DFT results

With LAK, we obtain for a neutral Sr vacancy (V$_{Sr}$) in MgCu2-type SrAl$_2$ (48-atom supercell) (remark: doubtful: the average over energy may be far from the value at the Fermi level itself, and can even change the other way) a density of states within about 0.4 eV of the Fermi level of 0.497 states/eV per atom.

With DFT (PBE), we obtain for substitutional Ta on the Hf site (Ta$_{Hf}$) in HfZrTi$_2$N$_4$ (#139) (1 in every 4 substituted) a density of states within about 0.4 eV of the Fermi level of 0.419 states/eV per atom.

With DFT (PBEsol), we obtain for substitutional O on the N site (O$_{N}$) (next to 2 Hf, 2 Ti and 2 Zr) in Hf$_2$ZrTiN$_4$ (#139) (1 in every 16 substituted) a density of states within about 0.4 eV of the Fermi level of 0.370 states/eV per atom.

Calculations on substitutional Sn on the Ge site (Sn$_{Ge}$) in ordered Si$_{0.5}$Ge$_{0.5}$ (#45) (1 in every 16 substituted) with GFN1-xTB (tight binding) yield a density of states within about 0.4 eV of the Fermi level of 0.169 states/eV per atom.

Calculations on a neutral W vacancy (V$_{W}$) (site 2 of 3) in TaW$_3$S$_8$ (#25) (24-atom supercell) with DFT (PBE) yield a density of states within about 0.4 eV of the Fermi level of 0.539 states/eV per atom.

With DFT (LDA), we obtain for P at the N position (PN) in Ti2MoCN2 (P-6m2, hexagonal) (1 in 8) a density of states within about 0.4 eV of the Fermi level of 0.568 states/eV per atom.

With DFT (PBEsol), we obtain for a neutral Si vacancy (V$_{Si}$) (site 8 of 9) in Si$_3$C (#156) (36-atom supercell) a density of states within about 0.4 eV of the Fermi level of 0.200 states/eV per atom.

Calculations on Sn substituting for Mo in TiMoN2 (P-6m2) (25% Sn) with DFT (PBEsol) yield a density of states within about 0.4 eV of the Fermi level of 0.514 states/eV per atom.